Within PBE, Cd<sub>3</sub>S<sub>2</sub>Te [I4/mmm] is found to have a V/N of 23.7 A^3/atom.